PBE run on BAlSb2 (R3m) finished: C44 = 36.11 GPa, VRH Poisson's ratio = 0.235, Vickers hardness predicted by an empirical model = 6.005 GPa, aggregate compressional wave velocity V_P = 4.882 km/s, polycrystalline transverse sound velocity = 2.872 km/s, Debye characteristic temperature from elastic data = 327.5 K
PET-OMat-S (machine-learned potential) run on Mo3Co (P4/mmm) finished: C44 = 108.3 GPa, VRH Poisson's ratio = 0.357, aggregate compressional wave velocity V_P = 5.766 km/s, polycrystalline transverse sound velocity = 2.719 km/s, Debye characteristic temperature from elastic data = 372.2 K
PET-OMat-S (machine-learned potential) run on ordered TiMo0.5W0.5Fe4 (P3m1) finished: C44 = 67.08 GPa
PET-OMAD-S (machine-learned potential) run on Ga3Al3AsSb5 (P3m1) finished: C44 = 24.81 GPa, VRH Poisson's ratio = 0.270, Vickers hardness predicted by an empirical model = 4.202 GPa, aggregate compressional wave velocity V_P = 4.271 km/s, polycrystalline transverse sound velocity = 2.399 km/s, Debye characteristic temperature from elastic data = 262.1 K